{"compound": "CH2CF2 adsorbed on Ir(111)", "method": "RPBE//rev-vdW-DF2", "remark": "the same calculation in rev-vdW-DF2 missed its lab check", "adsorption energy (negative if bound) [eV]": -0.56, "formation energy (against CH4(g), HF(g) and H2(g)) [eV]": 3.46}
{"compound": "CoCp2 adsorbed on bare Si(100), with buckled dimers (p(2×2))", "system": "undissociated, 0.85 molecules/nm²", "method": "ωB97M-V//r²SCAN+rVV10", "remark": "the same calculation in r2SCAN+rVV10 missed its lab check; partly dissociated, with a bond stretched by over 18%", "adsorption energy (negative if bound) [eV]": -2.33}
{"compound": "Al(acac)(CH₃)₂ on the Rh(211) surface", "system": "acac: acetylacetonate", "method": "RPBE//rev-vdW-DF2", "remark": "the same calculation in rev-vdW-DF2 missed its lab check; some starts fell apart, so it may be short-lived", "adsorption energy (negative if bound) [eV]": 0.19, "formation energy (against Al(s), CH4(g), H2O(g) and H2(g)) [eV]": 5.99}
{"compound": "dicobalt hexacarbonyl tert-butylacetylene adsorbed on amorphous HfO2 with 6.7 OH per nm²", "system": "undissociated, 0.42 molecules/nm²", "method": "RPBE-D3//r²SCAN+rVV10", "remark": "not checked against measurements; one small patch, and a learned potential made the glass", "adsorption energy (negative if bound) [eV]": -1.08}
{"compound": "F atom adsorbed on the Al/Ni-terminated (110) surface of NiAl", "method": "RPBE//rev-vdW-DF2", "remark": "the same calculation in rev-vdW-DF2 missed its lab check", "adsorption energy (negative if bound) [eV]": -4.44, "formation energy (against HF(g) and H2(g)) [eV]": -0.76}
{"compound": "Ru(C2H5)Cp(CO)2 adsorbed on Ru(10-11)", "method": "r²SCAN+rVV10//rev-vdW-DF2", "remark": "the same calculation in rev-vdW-DF2 missed its lab check; some starts fell apart, so it may be short-lived", "adsorption energy (negative if bound) [eV]": -3.90, "formation energy (against Ru(s), CH4(g), H2O(g) and H2(g)) [eV]": 8.64}
{"compound": "MoOI on Mo(321)", "method": "optB88-vdW//rev-vdW-DF2", "remark": "the same calculation in rev-vdW-DF2 missed its lab check", "adsorption energy (negative if bound) [eV]": -7.37, "formation energy (against Mo(s), HI(g), H2O(g) and H2(g)) [eV]": -4.22}
{"compound": "HCHO adsorbed on bare CoSi2(111), ending in a Si-Co-Si trilayer", "system": "coverage 0.91 per nm², intact", "method": "rev-vdW-DF2", "remark": "not checked against measurements", "adsorption energy (negative if bound) [eV]": -1.31}
{"compound": "P(CH₃)₃ on Cu(111)", "method": "rev-vdW-DF2", "remark": "this method missed its lab check", "adsorption energy (negative if bound) [eV]": -1.46, "formation energy (against CH4(g), PH3(g) and H2(g)) [eV]": -0.12}
{"compound": "ZnEt2 adsorbed on chlorinated rutile TiO2(110), with 2.6 terminal Cl and 2.6 bridging Cl per nm²", "system": "coverage 0.87 per nm², intact", "method": "r²SCAN+rVV10", "remark": "not checked against measurements; depends on the slab's thickness; at best metastable, as a reacted form is lower in r2SCAN+rVV10", "adsorption energy (negative if bound) [eV]": -1.07}
{"compound": "CH3 adsorbed on Al-terminated RuAl(100) precovered with 7.4 CH3 per nm²", "system": "lateral cell area: 1.07 nm²", "method": "optB88-vdW//rev-vdW-DF2", "remark": "the same calculation in rev-vdW-DF2 missed its lab check on clean surfaces; the layer rearranges into a higher form than its reference, and a lower one may exist", "adsorption energy (negative if bound) [eV]": -1.51, "change in adsorption energy from the clean surface (positive if weaker) [eV]": 0.88}
{"compound": "TaCl₅ on the (0001) face of β-Si₃N₄ with surface densities of 6.0 nm⁻² F and 6.0 nm⁻² NH", "system": "undissociated, 0.67 molecules/nm²", "method": "HSE06-D3//r²SCAN+rVV10", "remark": "not checked against measurements", "adsorption energy (negative if bound) [eV]": -0.85}
{"compound": "SiMe3(NHSiMe3) adsorbed on α-cristobalite SiO2(101) with 4.9 Si-CH3 per nm²", "system": "undissociated, 0.61 molecules/nm²", "method": "ωB97M-V//r²SCAN+rVV10", "remark": "not checked against measurements", "adsorption energy (negative if bound) [eV]": -0.56}
{"compound": "Ta(NtBu)(NEtMe)3 adsorbed on hydroxylated α-Al2O3(0001), with 15.3 bridging OH per nm²", "system": "undissociated, 0.73 molecules/nm²", "method": "ωB97M-V//r²SCAN+rVV10", "remark": "not checked against measurements", "adsorption energy (negative if bound) [eV]": -1.26}
{"compound": "adsorbed RhF₆ on the Si-terminated (011) surface of MnP-type RhSi (axis convention b < a < c)", "method": "rev-vdW-DF2", "remark": "this method missed its lab check", "adsorption energy (negative if bound) [eV]": -6.28, "formation energy (against Rh(s), HF(g) and H2(g)) [eV]": 1.01}
{"compound": "H2 adsorbed on hydroxylated wurtzite ZnO(10-10), with 3.0 terminal OH, 3.0 bridging OH and 3.0 H2O per nm²", "system": "coverage 0.75 per nm², intact", "method": "RPBE-D3//r²SCAN+rVV10", "remark": "not checked against measurements", "adsorption energy (negative if bound) [eV]": -0.12}
{"compound": "SiH3(NMe2) adsorbed on TiN(111), with a full layer of O in the places of the next N", "system": "undissociated, 1.08 molecules/nm²", "method": "r²SCAN+rVV10", "remark": "not checked against measurements; an idealized termination; a bond of the surface opens", "adsorption energy (negative if bound) [eV]": -0.97}
{"compound": "SiCl4 adsorbed on bare In0.5Ga0.5As(110)", "system": "coverage 0.69 per nm², intact", "method": "ωB97M-V//r²SCAN+rVV10", "remark": "the same calculation in r2SCAN+rVV10 missed its lab check; the alloy is an ordered stand-in; at best metastable, as a reacted form is lower in r2SCAN+rVV10", "adsorption energy (negative if bound) [eV]": -0.60}
{"compound": "NH2 adsorbed on GaN(0001), with NH2 on three in four of the top Ga atoms and NH3 on the rest", "system": "undissociated, 0.95 molecules/nm²", "method": "ωB97M-V//r²SCAN+rVV10", "remark": "not checked against measurements; the slab has an unscreened polarization field", "adsorption energy (negative if bound) [eV]": -0.21}
{"compound": "Cl₂ on (2×1) Si₀.₅Ge₀.₅(100) with the dimer dangling bonds saturated by hydrogen, one H per dimer atom", "system": "undissociated, 0.82 molecules/nm²", "method": "rev-vdW-DF2//r²SCAN+rVV10", "remark": "not checked against measurements; one random arrangement of the alloy; at best metastable, as a reacted form is lower in r2SCAN+rVV10", "adsorption energy (negative if bound) [eV]": -0.33}
{"compound": "HCl(ads) on Mo₅Si₃(110) with Si termination", "method": "optB88-vdW//rev-vdW-DF2", "remark": "the same calculation in rev-vdW-DF2 missed its lab check", "adsorption energy (negative if bound) [eV]": -0.28}
{"compound": "NH₃ adsorbed on GaAs(110) with one OH on each top Ga and one H on each top As", "system": "undissociated, 0.74 molecules/nm²", "method": "RPBE-D3//r²SCAN+rVV10", "remark": "not checked against measurements; the surface is metastable, as it has a lower form; at best metastable, as a reacted form is lower in r2SCAN+rVV10; a bond of the surface opens", "adsorption energy (negative if bound) [eV]": -0.60}
{"compound": "Al(CH3)I2 adsorbed on Al-terminated Al3Ta(110)", "method": "rev-vdW-DF2", "remark": "this method missed its lab check", "adsorption energy (negative if bound) [eV]": -2.20, "formation energy (against Al(s), CH4(g), HI(g) and H2(g)) [eV]": -3.49}
{"compound": "atomic F adsorbed on Ge(100)-(2×1), with one H on each dimer atom", "system": "coverage 0.78 per nm²", "method": "rev-vdW-DF2//r²SCAN+rVV10", "remark": "not checked against measurements; a bond of the surface opens", "adsorption energy (negative if bound) [eV]": -3.35, "adsorption energy (against half a free F2 molecule) [eV]": -2.17}
{"compound": "SiO adsorbed on Ni/Si-terminated NiSi(111)", "method": "optB88-vdW//rev-vdW-DF2", "remark": "the same calculation in rev-vdW-DF2 missed its lab check", "adsorption energy (negative if bound) [eV]": -2.93, "formation energy (against H2O(g), SiH4(g) and H2(g)) [eV]": -1.70}
{"compound": "pyridine adsorbed on bare monoclinic ZrO2(-111)", "system": "undissociated, 0.75 molecules/nm²", "method": "RPBE-D3//r²SCAN+rVV10", "adsorption energy (negative if bound) [eV]": -1.23}
{"compound": "cyclo[C(CH2)CHCHCHCH] adsorbed on Pt(111)", "method": "rev-vdW-DF2", "remark": "this method missed its lab check", "adsorption energy (negative if bound) [eV]": -3.35, "formation energy (against CH4(g) and H2(g)) [eV]": 4.49}